Computed values

InGa₅B₂Sb₈ (space group R3m), -3% uniaxial deformation along [11-20] | DFT-PBEsol | calculated band gap 0.00 eV